Q: What does LC-ωPBE-D3(BJ)/SMD//B3LYP-D4 give for H3O⁺-mediated Ti–O bond hydrolysis in Ti(OH)3–OTi(OH)3 (TiO2 cluster model) in aqueous solution (reactants plus 4 explicit H2O, etchant conc. 1 M, hydrolysis route) (remark: this method missed its lab check; includes the metal's uptake of water; the metal may hold too few waters; forms with a further bridge, which can be much lower, were left out)?
A: The Gibbs energy change ΔG for forming the prereaction complex from the separated reactants at 25 °C is -23.9 kJ mol⁻¹, the G(TS) − ΣG(isolated reactants) for Ti–O bond cleavage at 25 °C is 21.9 kJ mol⁻¹ and the Gibbs free energy change from the separated reactants to the product complex at 25 °C is 4.1 kJ mol⁻¹.

Q: What does ωB97M-V/SMD//B3LYP-D4 give for the aqueous cleavage of the Zn-O bond of Zn(OH)(H2O)2-OIn(OH)2(H2O) (a cluster model of an oxide of In, Ga, Zn or Sn, such as IGZO or ITO) by H2O2 (keeping its O-O bond) (extra explicit waters: 3, etchant: 1 M, path: new group binds to the metal first) (remark: this method missed its lab check; includes the metal's uptake of water; the metal may hold too few waters; forms with a further bridge, which can be much lower, were left out)?
A: The Gibbs energy change ΔG for forming the prereaction complex from the separated reactants at 25 °C is -15.1 kJ mol⁻¹, the Gibbs free energy of the first transition state (Zn-O bond formation) relative to the separated reactants at 25 °C is -0.3 kJ mol⁻¹, the ΔG(INT1) at 25 °C relative to separated reactants (scissile bond intact, incoming non-water ligand coordinated to the metal) is -9.8 kJ mol⁻¹, the ΔG‡(TS2, H transfer) measured from the separated reactants at 25 °C is -4.7 kJ mol⁻¹, the Gibbs energy of the 2nd intermediate with respect to the infinitely separated reactants at 25 °C (bond retained, new group other than water coordinated to the metal) is -7.1 kJ mol⁻¹ and the G(TS3, Zn-O breaking) − ΣG(isolated reactants) at 25 °C is 18.6 kJ mol⁻¹.

Q: What does LC-ωPBE-D3(BJ)/SMD//B3LYP-D4 give for the aqueous cleavage of the B-O bond of BF2-OSi(OH)3 (a cluster model of borosilicate glass) by water (helped by NH3) (3 further explicit waters, etchant at 1 mol/L, associative path) (remark: this method missed its lab check)?
A: The Gibbs energy change ΔG for forming the prereaction complex from the separated reactants at 25 °C is 6.8 kJ mol⁻¹, the relative free energy ΔG of the adduct IM1 at 25 °C (separated reactants taken as zero) is -81.6 kJ mol⁻¹, the ΔG‡(TS2, H transfer) measured from the separated reactants at 25 °C is -18.4 kJ mol⁻¹, the G(INT2, adduct) − G(separated reactants) at 25 °C is -17.4 kJ mol⁻¹ and the Gibbs free energy change from the separated reactants to the product complex at 25 °C is -73.9 kJ mol⁻¹.

Task: estimate the ωB97M-V/C-PCM//B3LYP-D4 result for the aqueous oxidation of the Si-H bond of SiF3-H by peracetic acid with HF (3 more explicit waters, c(etchant) = 1 mol/L, etchant preassembled, oxidation in multiple steps) (remark: this method missed its lab check).
Answer: Gibbs energy change ΔG for forming the prereaction complex from the separated reactants at 25 °C 23.6 kJ mol⁻¹, free energy of TS1 with respect to the isolated reactants at 25 °C (Si–O formation with 3 H transfers) 33.1 kJ mol⁻¹, relative free energy ΔG of the adduct IM1 at 25 °C (separated reactants taken as zero) 39.0 kJ mol⁻¹, ΔG(TS2, Si–F formation + H transfer) vs. separated reactants at 25 °C 61.6 kJ mol⁻¹, G(INT2, adduct) − G(separated reactants) at 25 °C 56.5 kJ mol⁻¹ and Gibbs energy of the third transition state relative to the separated reactants (H-O forms, Si-H breaks and O-O breaks, 25 °C) 86.8 kJ/mol

Q: What does r²SCAN-D4/SMD//B3LYP-D4 give for the aqueous oxidation of the Si-Ge bond of Si(GeH3)2(OH)-GeH3 (a cluster model of SiGe) by H2SO5 (3 further explicit waters, etchant at 1 mol/L, its parts already together, multistep oxidation) (remark: this method missed its lab check)?
A: The Gibbs energy change ΔG for forming the prereaction complex from the separated reactants at 25 °C is 14.0 kJ mol⁻¹, the relative Gibbs energy of the intermediate adduct (25 °C, separated reactants taken as zero) is 78.5 kJ mol⁻¹, the relative Gibbs energy of transition state 2 (separated reactants = 0), Ge–O formation with Si–Ge and O–O cleavage and 2 H transfers, 25 °C is 48.3 kJ mol⁻¹ and the Gibbs free energy change from the separated reactants to the product complex at 25 °C is -426.2 kJ mol⁻¹.

Task: estimate the LC-ωPBE-D3(BJ)/SMD//B3LYP-D4 result for OH⁻-induced rupture of the Ge–Ge bond in the model germanium cluster Ge(GeH3)3-GeH3 in water with N(CH3)4⁺ present (explicit solvation by 3 extra waters, 1 molar etchant in preassociated form, direct channel, not via an adduct) (remark: this method missed its lab check).
Answer: Gibbs energy change ΔG for forming the prereaction complex from the separated reactants at 25 °C 18.1 kJ mol⁻¹, ΔG(separated reactants → intermediate) at 25 °C, with the bond cleaved and a new substituent on the central atom 102.0 kJ mol⁻¹, ΔG‡(TS2, H transfer) measured from the separated reactants at 25 °C 118.0 kJ mol⁻¹ and Gibbs free energy change from the separated reactants to the product complex at 25 °C 41.9 kJ mol⁻¹

Q: What does LC-ωPBE-D3(BJ)/SMD//B3LYP-D4 give for H2O2 cleavage of the Al-N bond in AlF2(H2O)-NHAl(OH)2(H2O), a cluster model of AlN, in aqueous solution, with the O-O bond of H2O2 left intact (extra explicit waters: 3, etchant: 1 M, path: new group binds to the metal first) (remark: this method missed its lab check; includes the metal's uptake of water; the metal may hold too few waters; forms with a further bridge, which can be much lower, were left out)?
A: The Gibbs energy change ΔG for forming the prereaction complex from the separated reactants at 25 °C is -15.8 kJ mol⁻¹, the Gibbs free energy of the first transition state (Al-O bond formation) relative to the separated reactants at 25 °C is 16.5 kJ mol⁻¹, the Gibbs free energy change from the separated reactants to the bond-intact intermediate bearing a new non-water ligand on the metal center at 25 °C is -8.2 kJ mol⁻¹, the relative Gibbs energy of TS2 (Al-N cleavage and H transfer, 25 °C, separated reactants = 0) is 48.8 kJ mol⁻¹ and the Gibbs free energy change from the separated reactants to the product complex at 25 °C is -46.5 kJ mol⁻¹.

Q: What does LC-ωPBE-D3(BJ)/SMD//B3LYP-D4 give for aqueous Si-O scission with H2F3⁻ as the etching species (Si(OSiH3)2(OH)-OH cluster for SiO2) (3 additional explicit water molecules, 1 M etchant, associative mechanism) (remark: this method missed its lab check)?
A: The Gibbs energy change ΔG for forming the prereaction complex from the separated reactants at 25 °C is 18.0 kJ mol⁻¹, the Gibbs free energy of the first transition state (Si-F bond formation and H transfer) relative to the separated reactants at 25 °C is 57.4 kJ mol⁻¹, the relative Gibbs energy of the intermediate adduct (25 °C, separated reactants taken as zero) is 31.6 kJ mol⁻¹, the G(TS2) − G(separated reactants) for the Si–O bond-breaking step at 25 °C is 38.7 kJ mol⁻¹ and the Gibbs free energy change from the separated reactants to the product complex at 25 °C is 13.4 kJ mol⁻¹.

Q: What does ωB97M-V/C-PCM//B3LYP-D4 give for oxidation in aqueous solution of the Si-Si bond in SiH2-Si on an edge of a ten-silicon-atom cage capped with H, mimicking a (100) face, by CH3C(O)OOH together with HF (3 more explicit waters, c(etchant) = 1 mol/L, etchant preassembled, oxidation in multiple steps) (remark: this method missed its lab check)?
A: The Gibbs energy change ΔG for forming the prereaction complex from the separated reactants at 25 °C is 35.3 kJ mol⁻¹, the Gibbs free energy of the first transition state (Si-O bond formation) relative to the separated reactants at 25 °C is 129.4 kJ mol⁻¹, the relative Gibbs energy of the intermediate adduct (25 °C, separated reactants taken as zero) is 112.8 kJ mol⁻¹, the relative free energy ΔG of transition state 2 (Si–O formation with rupture of Si–Si and O–O) at 25 °C with the separated reactants taken as zero is 133.3 kJ mol⁻¹ and the Gibbs free energy change from the separated reactants to the product complex at 25 °C is -440.1 kJ mol⁻¹.

Q: What does ωB97M-V/C-PCM//B3LYP-D4 give for the aqueous cleavage of the Si-Si bond of SiHF-Si on an edge of a ten-atom silicon cage capped with H, as on a (100) face (a cluster model of silicon), by HF with H3O⁺ (associative reaction path, 1 M etchant as a preformed complex, 3 added explicit waters) (remark: this method missed its lab check)?
A: The Gibbs energy change ΔG for forming the prereaction complex from the separated reactants at 25 °C is 35.7 kJ mol⁻¹, the relative Gibbs energy of the intermediate adduct (25 °C, separated reactants taken as zero) is 67.5 kJ mol⁻¹, the ΔG(TS2) vs. separated reactants (Si–Si cleavage, 2 H transfers, 25 °C) is 121.9 kJ mol⁻¹ and the Gibbs free energy change from the separated reactants to the product complex at 25 °C is -63.2 kJ mol⁻¹.

Task: estimate the ωB97M-V/SMD//B3LYP-D4 result for aqueous Si–N bond cleavage in Si(NH2)2F-NHSiH3 (Si3N4 cluster model) by H2O with the assistance of H2SO4 (associative reaction path, 1 M etchant as a preformed complex, 3 added explicit waters) (remark: this method missed its lab check).
Answer: Gibbs energy change ΔG for forming the prereaction complex from the separated reactants at 25 °C -6.6 kJ mol⁻¹ and Gibbs free energy of the first transition state (Si-O bond formation) relative to the separated reactants at 25 °C 3.1 kJ mol⁻¹

Q: What does ωB97M-V/C-PCM//B3LYP-D4 give for the two-HF pathway for Si–O cleavage in the Si(OSiH3)(OH)F-OSiH3 model of SiO2 in aqueous solution (associative reaction path, 1 M etchant as a preformed complex, 3 added explicit waters) (remark: this method missed its lab check)?
A: The Gibbs energy change ΔG for forming the prereaction complex from the separated reactants at 25 °C is 28.7 kJ mol⁻¹, the Gibbs free energy of the first transition state (Si-F bond formation) relative to the separated reactants at 25 °C is 61.4 kJ mol⁻¹, the relative free energy ΔG of the adduct IM1 at 25 °C (separated reactants taken as zero) is 41.8 kJ mol⁻¹, the relative Gibbs energy of TS2 (3 H transfers, 25 °C, separated reactants = 0) is 47.9 kJ mol⁻¹, the G(INT2, adduct) − G(separated reactants) at 25 °C is 38.8 kJ mol⁻¹ and the G(TS3, Si-O breaking) − ΣG(isolated reactants) at 25 °C is 43.5 kJ mol⁻¹.

Q: What does LC-ωPBE-D3(BJ)/SMD//B3LYP-D4 give for the aqueous oxidation of the Si-H bond of Si-H at a corner of a ten-atom cage cut from silicon and capped with H, as on a (111) face (a cluster model of silicon) by H2O2 with F⁻ (3 further explicit waters, etchant at 1 mol/L, its parts already together, multistep oxidation) (remark: this method missed its lab check)?
A: The Gibbs energy change ΔG for forming the prereaction complex from the separated reactants at 25 °C is 21.4 kJ mol⁻¹, the free energy of TS1 with respect to the isolated reactants at 25 °C (Si–O formation with 2 H transfers) is 91.0 kJ mol⁻¹, the relative Gibbs energy of the intermediate adduct (25 °C, separated reactants taken as zero) is 84.2 kJ mol⁻¹, the Gibbs free energy of TS2 (H–O formation, Si–H and O–O cleavage, H transfer) relative to the separated reactants at 25 °C is 157.1 kJ mol⁻¹ and the Gibbs free energy change from the separated reactants to the product complex at 25 °C is -385.9 kJ mol⁻¹.

Task: estimate the ωB97M-V/C-PCM//B3LYP-D4 result for the aqueous cleavage of the In-As bond of In(OH)2(H2O)-AsH2 (a cluster model of InAs) by HF (6 further explicit waters, etchant at 1 mol/L, a path on which the metal first binds the new group) (remark: this method missed its lab check; includes the metal's uptake of water; the metal may hold too few waters).
Answer: Gibbs energy change ΔG for forming the prereaction complex from the separated reactants at 25 °C -46.7 kJ mol⁻¹, G_rel of the first TS (H transfer) at 25 °C, referenced to the free reactants 57.5 kJ mol⁻¹, Gibbs energy of I1 relative to the free reactants, with the bond whole and no new non-water group on the metal, at 25 °C 21.2 kJ mol⁻¹, free energy of the second transition state (formation of the In–F bond) relative to the isolated reactants at 25 °C 41.6 kJ mol⁻¹, Gibbs energy of the 2nd intermediate with respect to the infinitely separated reactants at 25 °C (bond retained, new group other than water coordinated to the metal) -4.3 kJ mol⁻¹ and G(TS3, In-As breaking) − ΣG(isolated reactants) at 25 °C 6.4 kJ mol⁻¹

Task: estimate the ωB97M-V/SMD//B3LYP-D4 result for the aqueous cleavage of the Si-H bond of Si(SiH3)3-H (a cluster model of silicon) by OH⁻ (1 further explicit water, etchant at 1 mol/L, associative path) (remark: this method missed its lab check; with so few waters the separated reactants lie too high, so the etchant seems too reactive).
Answer: Gibbs energy change ΔG for forming the prereaction complex from the separated reactants at 25 °C 28.1 kJ mol⁻¹, Gibbs free energy of the first transition state (Si-O bond formation) relative to the separated reactants at 25 °C 32.2 kJ mol⁻¹, relative Gibbs energy of the intermediate adduct (25 °C, separated reactants taken as zero) 6.6 kJ mol⁻¹, ΔG(TS2, Si–H cleavage + H transfer) vs. separated reactants at 25 °C 49.8 kJ mol⁻¹ and Gibbs free energy change from the separated reactants to the product complex at 25 °C -59.5 kJ mol⁻¹

Q: What does LC-ωPBE-D3(BJ)/SMD//B3LYP-D4 give for the aqueous cleavage of the Hf-N bond of Hf(OH)3-NH2 (a cluster model of the oxidised surface of a nitride of Hf) by H2O2 (keeping its O-O bond) (3 further explicit waters, etchant at 1 mol/L, a path on which the metal first binds the new group) (remark: this method missed its lab check; includes the metal's uptake of water; the metal may hold too few waters)?
A: The Gibbs energy change ΔG for forming the prereaction complex from the separated reactants at 25 °C is -124.5 kJ mol⁻¹, the Gibbs free energy of the first transition state (Hf-O bond formation) relative to the separated reactants at 25 °C is -85.5 kJ mol⁻¹, the ΔG(INT1) at 25 °C relative to separated reactants (scissile bond intact, incoming non-water ligand coordinated to the metal) is -108.1 kJ mol⁻¹, the relative Gibbs energy of TS2 (2 H transfers, 25 °C, separated reactants = 0) is -87.6 kJ mol⁻¹, the Gibbs energy of the 2nd intermediate with respect to the infinitely separated reactants at 25 °C (bond retained, new group other than water coordinated to the metal) is -122.5 kJ mol⁻¹ and the ΔG(TS3, 2 H transfers) vs. separated reactants at 25 °C is -109.0 kJ mol⁻¹.